VHfTaC3 (Imm2)
functional: PBEsol
formation energy: -0.68 eV/atom

BaAgAu2Ga (I-4m2)
functional: PBEsol
volume: 23.1 Å³/atom

HfIrMgRh (F-43m)
functional: PBEsol
elastic tensor component C$_{44}$: 97.75 GPa
intraband plasma frequency ω$_p$ (isotropic average): 2.434 eV
direction-averaged resistivity scaling figure of merit (ρ$_{0λ}$): 42.73 10⁻¹⁶ Ω m²
VRH Poisson's ratio: 0.319
v$_L$ (polycrystal): 4.694 km s⁻¹
speed of sound (shear waves, polycrystal): 2.422 km s⁻¹

Na2HfBr6 (C2/m)
functional: PET-MAD-S 1.6 (machine-learned potential)
remark: without LO-TO splitting
top zone-centre optical mode: 200 cm⁻¹

Y3Hf2ZrP6 (C2/m)
functional: PBEsol
volume: 19.5 Å³/atom

Ga$_2$KNaSi$_2$ (P4mm)
functional: PET-OMat-S (machine-learned potential)
elastic tensor component C$_{44}$: 11.13 GPa
VRH Poisson's ratio: 0.302
v$_L$ (polycrystal): 3.809 km s⁻¹
speed of sound (shear waves, polycrystal): 2.027 km s⁻¹
Debye temperature from elastic constants: 233.4 K

Ag$_2$Cu$_2$Te$_4$Ti (I-42m), +1.5% biaxial strain in the (001) plane
functional: r²SCAN
volume: 27.0 Å³/atom

Ag$_3$As$_2$O$_8$Sc (C2/m), +3% uniaxial strain along [010]
functional: r²SCAN
remark: without LO-TO splitting
top zone-centre optical mode: 847 cm⁻¹

ordered Ge$_{0.3}$Si$_{0.7}$ (R3m), +0.75% biaxial strain in the (0001) plane
functional: PBEsol
lowest optical phonon frequency at Γ (imaginary shown as negative): 60.64 cm⁻¹

carborundum (SiC) (Imm2), +3% biaxial strain in the (001) plane, other dimensions held
functional: LDA
calculated E$_g$: 0.23 eV
experimental value: unstrained SiC (2H): band gap = 3.33 eV (low temperature)

Mg$_2$Pb$_3$S$_3$Se$_2$ (R-3m)
functional: LDA
volume: 22.8 Å³/atom

WMoSi2 (Imm2)
functional: SevenNet-l3i5 (machine-learned potential)
volume: 15.1 Å³/atom

In3Ga3Sb2AsP3 (Cm)
functional: PET-MAD-S 1.6 (machine-learned potential)
bulk modulus B$_0$: 58 GPa

CoFe$_2$ (P-3m1)
functional: r²SCAN
volume: 11.4 Å³/atom

Cu$_2$HgSe$_2$Te$_2$Zr (Fmm2), +2% biaxial strain in the (100) plane
functional: r²SCAN
remark: without LO-TO splitting
top zone-centre optical mode: 246 cm⁻¹

Mg$_4$NiTl (I422)
functional: PET-OMat-S (machine-learned potential)
remark: without LO-TO splitting
top zone-centre optical mode: 259 cm⁻¹

LiNbO3-type magnesium titanium trioxide
functional: PBEsol
ε(0): 23.6
experimental value: MgTiO3 (R-3): static permittivity = 17

Au$_2$GeHgTe$_4$ (I-42m), -0.5% uniaxial strain along [100]
functional: PBEsol
electronic density of states near the Fermi level (within about 0.2 eV): 0.170 states/eV per atom
strain-induced change in total energy: 0.062 meV atom⁻¹
σ (uniaxial, tension positive): -0.122 GPa

SnGeSi4 (P3m1), at 4 GPa
functional: TM
volume: 21.4 Å³/atom

CdMg$_5$S$_2$Se$_4$ (P1)
functional: SCAN
calculated minimum direct band gap: 2.961 eV

BaGe$_4$Mg$_2$SrZn$_4$ (C2/m)
functional: PBEsol
volume: 20.8 Å³/atom

Cl$_6$FeLi (P-1), on the lattice of LiRuCl6
functional: optPBE-vdW
net magnetic moment μ: 0.00 μB per atom

cadmium nitride (Cd$_3$N$_2$) (R-3c)
functional: r²SCAN
volume: 15.6 Å³/atom

Sr3Ta2O8 (R-3m), on the lattice of Ba3Ta2O8
functional: HSEsol
calculated E$_g$: 5.15 eV